DFT results

With PBE0, we obtain for Nb<sub>2</sub>Pd<sub>3</sub>Se<sub>8</sub> (Pbam, orthorhombic) (biaxially strained by -3.6% in the (010) plane) a calculated lowest direct bandgap of 1.380 eV.
Calculations on WMo (Cmmm) with PBE+rVV10L yield a D(E) averaged from about 0.2 eV below to about 0.2 eV above E<sub>F</sub> of 0.542 states/eV per atom and a ⟨v<sub>F</sub>⟩ of 7.576 10⁵ m/s.
With PBE, we obtain for monoclinic O<sub>3</sub>W (P2<sub>1</sub>/c, monoclinic) (under biaxial strain of +4.5% in the (001) plane, other dimensions fixed) (remark: doubtful) a CBM effective mass of 0.50 m_e. Measurements on unstrained O3W (P21/c) find an electron mass of 0.9 m_e (298 K, approximate value).
With PET-OMat-S (machine-learned potential), we obtain for Ag<sub>2</sub>AuSn (P3m1, trigonal) a cell volume per atom of 20.1 Å3/atom.
Calculations on Co<sub>3</sub>Ir (Pmm2, orthorhombic) with r2SCAN yield a net magnetic moment μ of 1.45 μB per atom.
With PBEsol, we obtain for Bi<sub>2</sub>O<sub>2</sub>Se (I4/mmm, tetragonal) an arithmetic mean of the Voigt and Reuss shear moduli of 34.72 GPa, an E<sub>VRH</sub> of 91.98 GPa, a c<sub>11</sub> of 164.3 GPa, a c<sub>12</sub> of 78.65 GPa and a c<sub>13</sub> of 47.76 GPa. Experimentally, it has a Young's modulus of 59.9 GPa.
Calculations on an ultrathin sheet of HfS<sub>2</sub> (uniaxial strain of +1.5% in the sheet plane, transverse to the shortest primitive vector) with PBE yield a CBM depth below vacuum of 5.10 eV.
With rev-vdW-DF2, we obtain for ordered W<sub>0.25</sub>Mo<sub>0.75</sub>O<sub>3</sub> (Pm, monoclinic) (shear strain of +5.4% between the [100] and [001] directions) an average nearest-neighbor distance ⟨d<sub>NN</sub>⟩ of 1.778 Å, a shortest bond length from O to its first coordination sphere of 1.680 Å and a maximum first-shell O–neighbour separation r<sub>max</sub> of 1.955 Å.
Calculations on baddeleyite-type O<sub>2</sub>Ti with GLLB-SC (remark: doubtful) yield a CBM effective mass of 2.33 m_e. As measured, O2Ti (anatase, I41/amd) has an electron mass of 1 m_e (single crystal).
With PBE, we obtain for Sr4Bi3 (I-43d) (+1.2% shear strain between [110] and [001]) a calculated band gap of 0.00 eV.
With MACE-MPA-0 (machine-learned potential), we obtain for Cu<sub>2</sub>Mg<sub>3</sub>O<sub>5</sub> (R-3m, rhombohedral) (remark: without LO-TO splitting) a top zone-centre optical mode of 519 1/cm.
With PBE+D3(BJ), we obtain for SnTe<sub>2</sub> (Fd-3m, cubic) (biaxially strained by -1.5% in the (001) plane) a cell volume per atom of 31.3 Å3/atom.
Calculations on ordered In<sub>0.5</sub>Ga<sub>0.5</sub>Te (P-6m2, hexagonal) with PBEsol+D3(BJ) (remark: doubtful: it includes the strain energy of another functional's geometry) yield a ΔE<sub>f</sub> of -0.20 eV atom⁻¹.
With vdW-DF-cx, we obtain for C<sub>3</sub>Ge<sub>3</sub>Si<sub>4</sub>Sn<sub>2</sub> (P3m1, trigonal) (remark: doubtful: it includes the strain energy of another functional's geometry) a ΔE<sub>f</sub> of 0.14 eV atom⁻¹.
Calculations on ordered Ge<sub>0.75</sub>Si<sub>0.25</sub>O<sub>2</sub> (C2/m, monoclinic) (uniaxial [100] strain of -0.8%) with HSE06 yield a calculated band gap of 4.33 eV.
Calculations on ordered Ge<sub>0.5</sub>Si<sub>0.5</sub>O<sub>2</sub> (Cmmm, orthorhombic) (at 6 gigapascals) with rigid-ion Morse (force field) yield a cell volume per atom of 8.7 Å3/atom.
Calculations on ordered GeS<sub>1.75</sub>Se<sub>0.25</sub> (P3m1, trigonal) (biaxially strained by +3% in the (0001) plane) with PBE+D3(BJ) yield a cell volume per atom of 20.3 Å3/atom.
With r2SCAN, we obtain for a sheet of BaSb2Te4 (on the lattice of PbSb2Te4) a CBM depth below vacuum of 4.31 eV.
Calculations on O<sub>6</sub>ReW (P4/mmm, tetragonal) with PBE yield a D(E<sub>F</sub>) of 0.161 states/eV per atom, an arithmetic mean of the Voigt and Reuss shear moduli of 127.2 GPa, an E<sub>VRH</sub> of 323.8 GPa, a c<sub>11</sub> of 621.6 GPa, a c<sub>12</sub> of 46.90 GPa and a c<sub>13</sub> of 46.84 GPa.
Calculations on an ultrathin sheet of CdO (at the lattice parameters of SnO) with LDA (remark: doubtful) yield a workfunction of 5.68 eV.
Calculations on WMo3Co4 (P-6m2) with MACE-MPA-0 (machine-learned potential) yield a cell volume per atom of 13.2 Å3/atom.
With PBE, we obtain for O<sub>6</sub>Si<sub>2</sub>Zr (C222, orthorhombic) (uniaxial [100] strain of +2%) a calculated band gap of 5.06 eV.
Calculations on AlAsGaN (P3m1, trigonal) (uniaxial [1-100] strain of +1.5%) with PET-OMat-S (machine-learned potential) yield a ΔE vs. the undeformed cell of 1.204 meV/atom and a σ (uniaxial, tension positive) of 1.514 GPa.
Calculations on anti-Ruddlesden-Popper Ca<sub>4</sub>OSb<sub>2</sub> with PBE yield a calculated lowest direct bandgap of 1.139 eV.